Simulation summary

At the DFT (r2SCAN) level, a Zn atom (bonded to 4 O; 3.71 Å from the defect) at interstitial H (charge -1; as H on metal; nearest metals Zn at 1.7 Å, Zn at 1.7 Å, Zn at 2.6 Å, Ga at 2.6 Å and Zn at 3.4 Å) in a-Ga-Zn-O (cation ratio Ga:Zn = 1:2) (remark: not checked against measurements; a learned potential made the glass; usually not the lowest form at this charge; without the cell's charged background, about 0.2 eV higher per unit of positive charge; with the core hole its sign may differ) shows an initial-state zinc 1s core-electron binding energy minus its mean value in the film without defects of -0.09 eV and a defect-induced initial-state shift in the Zn 1s binding energy of the same atom of -0.15 eV.

At the r²SCAN+rVV10 level, an isolated slab with 8 metal-atom layers built from bulk P21/c HfO$_{2}$ in the (110) orientation (adsorbate density 3 H$_{2}$O/38 Å² on each face) (remark: not checked against measurements) shows an avg. cation Bader charge, cation layer no. 1 from surface, avg. of both faces of 2.67 e, an avg. cation Bader charge, cation layer no. 2 from surface, avg. of both faces of 2.66 e, an avg. cation Bader charge, cation layer no. 3 from surface, avg. of both faces of 2.66 e and an avg. cation Bader charge, cation layer no. 4 from surface, avg. of both faces of 2.66 e.

At the harmonic transition-state theory on r²SCAN+rVV10//rev-vdW-DF2 level, the reaction chd* → cyclo[CH2CHCHCHCHCH]* + H* on Si-terminated TiSi(210) (axes b < c < a) (chd: 1,3-cyclohexadiene) (remark: the same calculation in rev-vdW-DF2 missed its lab check on barriers) shows a decadic logarithm of the forward rate coefficient in s⁻¹ at 200 °C of 7.2, a decadic logarithm of the forward rate coefficient in s⁻¹ at 300 °C of 8.1, a decadic logarithm of the forward rate coefficient in s⁻¹ at 400 °C of 8.8, a log10 k$_{b}$ (s⁻¹ per site, unit coverages) at 300 °C of 10.5 and a log10 of the reaction probability per incident gas molecule at 300 °C of -0.1.

According to CCSD(T)//PBE0-D3(BJ), the gas-phase reaction TiCl3(OH) → TiCl3 + OH (remark: not checked against measurements) has a BDE_298 of 430.4 kJ mol⁻¹.

At the r²SCAN+rVV10 level, wurtzite GaN with 25% Mg and 25% Sn on the cation sublattice (0 GPa, Ga$_{24}$Mg$_{12}$Sn$_{12}$N$_{48}$ quasirandom supercell, single configuration) (remark: not checked against measurements) shows a k_t² of 4.8 %.

According to RPBE//rev-vdW-DF2, adsorbed SiN(C(CH$_{3}$)(NCH$_{3}$))(CH$_{3}$) on the (111) surface of rhodium (remark: the same calculation in rev-vdW-DF2 missed its lab check) has a formation energy w.r.t. CH$_{4}$(g) + NH$_{3}$(g) + SiH$_{4}$(g) + H$_{2}$(g) of 3.85 eV.

At the RPBE-D3//r²SCAN+rVV10 level, InMe3 adsorbed on fluorinated bixbyite In2O3(111), with 3.4 bridging F per nm² (coverage 0.56 per nm², reacted: split into InC2H6 (on F and O) and CH3 (on O), 1 In-C bond opened) (remark: not checked against measurements; electrons probably enter the slab's conduction band, so it's sensitive to the cell and method; other products may be lower) shows an adsorption energy with surface reaction, referenced to the gas-phase molecule (exothermic negative) of -1.73 eV.

At the r²SCAN + defect scattering theory level, a Mn dopant on an Al site in AlNi in Pm$\bar{3}$m, #221 (remark: not checked against measurements) shows a residual resistivity per atomic percent in the dilute limit of 2.90 μΩ cm per at.%.

According to ωB97M-V//ωB97X-D3(BJ), the gas-phase dissociation Ti(NMe2)4⁺ → Ti(NMe2)3 + NMe2⁺ (remark: not checked against measurements; a ground state's spin is unsure; the ion is taken intact, though it has a lower isomer) has a dissociation energy D_0 of 5.27 eV.

At the transition-state theory on RPBE//r²SCAN+rVV10 level, the reaction O-H* + (O)2WF4* → (O)3WF3* + HF (later ligand exchange; following O-H* + WF6 → O-WF5* + HF and then O-H* + O-WF5* → (O)2WF4* + HF; the grafted W is bonded to two O of the surface) on OH-terminated amorphous SiO$_{2}$ (4.1 OH/nm²) (1.45 nm² surface cell) (remark: r2SCAN+rVV10 missed its lab check on barriers; a higher saddle may lie on the way; may be largely strain; one patch of a glass that a learned potential made) shows a log10[k(100 °C)/s⁻¹] of -20.9, a log10[k(200 °C)/s⁻¹] of -14.0, a log10[k(300 °C)/s⁻¹] of -9.5 and a log10[k(400 °C)/s⁻¹] of -6.3.

According to r²SCAN-D4/SMD//B3LYP-D4, the splitting of WO$_{2}$(OH)-OWO$_{2}$OH (WO$_{3}$ model cluster) at the W–O bond by H$_{2}$O$_{2}$ (its O–O bond remaining unbroken) under aqueous conditions (3 added explicit waters, c(etchant) = 1 mol/L, via initial addition of the new group to the metal) (remark: this method missed its lab check; includes the metal's uptake of water; the metal may hold too few waters; forms with a further bridge, which can be much lower, were left out) has a Gibbs free energy of the product complex relative to the separated reactants at 25 °C of -27.2 kJ mol⁻¹.

At the r²SCAN+rVV10//rev-vdW-DF2 level, the reaction Al(C₂H₅)Cl₂* → AlCl₂* + C₂H₅* on Al-terminated γ-TiAl(110) (remark: this method puts whole depositions too far uphill; the slab's lower magnetic state isn't used) shows a reaction energy at infinite separation of the adsorbed species of 0.35 eV.

According to HSE06 on r²SCAN geometries, an O atom (bonded to 1 Ga and 3 Zn; to 1 In, 1 Ga and 2 Zn without the defect; 3.07 Å from the defect) at interstitial H (charge -1; as a hydroxyl; nearest metals Zn at 2.2 Å, Zn at 2.3 Å, In at 2.5 Å, Zn at 2.7 Å and Zn at 2.9 Å) in amorphous 1:1:4 indium-gallium-zinc oxide (remark: such values missed their lab check; a learned potential made the glass; metals trap two of the electrons, and in HSE06 such forms are almost never as stable as charge +1; includes a lasting rearrangement of the glass; the sign means little, as η is near 1) has a ¹⁷O quadrupolar coupling constant C_Q of -2.91 MHz.

According to r²SCAN+rVV10//rev-vdW-DF2, Mo(CH$_{3}$NCH$_{2}$)(N(CH$_{3}$)$_{2}$)/Mo(321) (remark: the same calculation in rev-vdW-DF2 missed its lab check) has a formation energy ΔE$_{f}$ with respect to solid molybdenum and gaseous CH$_{4}$, NH$_{3}$ and H$_{2}$ of 1.51 eV.

According to ωB97X-D3(BJ), the reactant-side complex (gas-phase protolysis, WOCl$_{4}$ + N$_{2}$H$_{4}$ → WO(NH$_{2}$NH)Cl$_{3}$ + HCl) (multiplicity: singlet) has a distance between the W and Cl atoms whose bond is broken in the reaction of 2.31 Å, a Mayer bond order of the W–Cl bond broken in the reaction of 1.05, a distance between the H and N atoms whose bond is broken in the reaction of 1.02 Å, a Mayer bond order of the H–N bond broken in the reaction of 0.98, a W–N distance (bond formed in the reaction) of 2.41 Å and a MBO(W–N) for the bond formed during the reaction of 0.41.

At the r²SCAN+rVV10 level, the etch step (*Si)2(*SiH)SnF + HF(g) + H2O(g) → (*Si)2SnF2 + *SiH2 + H2O(g) (HF breaking the Sn-Si dimer bond, with H2O as the proton's relay; Sn in place of the reacting Si atom) on Si(100)-(2×1), with one H on each dimer atom (1.18 nm² cell) shows a ZPE correction to E$_{a}$ (adsorbed state → TS) of -0.13 eV, a ZPE correction to E$_{TS}$ (referenced to the separated reactants) of 0.04 eV, a ZPE correction to the coadsorption energy of both molecules before reaction of 0.17 eV and a zero-point contribution to ΔE$_{rxn}$ from separated reactants to separated products of 0.01 eV.

According to r²SCAN+rVV10//rev-vdW-DF2, W(CO)$_{5}$ on W(110) (remark: the same calculation in rev-vdW-DF2 missed its lab check) has a formation energy ΔE$_{f}$ with respect to solid tungsten and gaseous CH$_{4}$, H$_{2}$O and H$_{2}$ of 5.40 eV.

At the r²SCAN+rVV10//rev-vdW-DF2 level, the reaction CH3CH* + O* → CH3C* + OH* on Ru(10-15) (remark: not checked against measurements) shows a reaction energy at infinite separation of the adsorbed species of -0.23 eV.

According to DFT (r2SCAN), an O atom (neighbours Zn at 1.92 Å (which has 4 O), Zn at 1.94 Å (3 O), Zn at 2.05 Å (4 O), In at 2.14 Å (6 O); 2.52 Å from the defect) at an O vacancy (charge 0; the missing O was bonded to 2 In and 2 Zn; nearest metals Zn at 1.7 Å, In at 1.8 Å, In at 2.1 Å, Zn at 2.9 Å and Zn at 3.5 Å) in amorphous In-Zn oxide (In:Zn = 1:2) (remark: not checked against measurements; a learned potential made the glass; it may ionize in a larger cell; with the core hole its sign may differ) has an initial-state oxygen 1s core-electron binding energy minus its mean value in the film without defects of 0.04 eV and a defect-induced initial-state shift in the O 1s binding energy of the same atom of 0.22 eV.

At the DFT (PBEsol) level, the P21/c monoclinic phase of HfO$_{2}$ with In dopants at 6.25% of cation sites and charge-neutralizing O vacancies at 1.56% of sites (0 GPa, Hf$_{30}$In$_{2}$O$_{63}$ quasirandom supercell, single configuration) (remark: not checked against measurements) shows a smallest pseudocubic lattice constant of 5.110 Å, an intermediate edge length of the pseudocubic cell of 5.175 Å and a pseudocubic long-axis length of 5.284 Å.

At the PBE0-D3(BJ) level, the gas-phase reaction TaF5(SMe2) → TaF5 + Me2S (remark: not checked against measurements) shows a BDE_298 of 92.8 kJ mol⁻¹ and a reaction entropy at 298 K and 1 bar of 155 J/(mol K).

At the scalar-relativistic PBE0 level, an isolated neutral He–Cu atom pair (lowest state found, referenced to the free atoms) (remark: not checked against measurements) shows an energy relative to the separated atoms at R = 0.05 Å of 11415.5 eV, an energy relative to the separated atoms at R = 0.07 Å of 7174.0 eV, an energy relative to the separated atoms at R = 0.1 Å of 4215.8 eV, an energy relative to the separated atoms at R = 0.125 Å of 2954.4 eV, an energy relative to the separated atoms at R = 0.15 Å of 2168.2 eV and an energy relative to the separated atoms at R = 0.2 Å of 1258.4 eV.

At the DFT (r2SCAN) level, self-trapped holes (a peroxide at charge +2) in amorphous In-Ga-Zn oxide (In:Ga:Zn = 10:1:1) (charge +2, as a peroxide ion, with O bonded to In at 2.32 Å, In at 2.41 Å, In at 2.49 Å, and O bonded to In at 2.19 Å, In at 2.43 Å, In at 2.45 Å) (remark: a learned potential made the glass; the holes would rather be in the valence band) shows a bond length d(O-O) of 1.500 Å, a maximum harmonic wavenumber ν̃_max of the defect atoms, host held fixed of 821 cm-1 and a mean Bader charge on those oxygen atoms of -0.72 e.

At the PBEsol ΔSCF on r²SCAN+rVV10 geometries level, an O atom (in C2F3O2; bonded to C; accepting 2 H bonds from O) of the adsorbed product of the step OH* + CF3COOH → O2CCF3* + H2O on hydroxylated MgO(111) surface with 13.1 bridging OH groups per nm² (surface coverage 1.09 nm⁻²) (remark: not checked against measurements; the product may have lower forms; less sure, as electrons probably drifted into a level that the hole pulls down) shows an O 1s core-electron binding energy shift (ΔCEBE) relative to O bound to C in an isolated CF$_{3}$COOH molecule of -4.07 eV.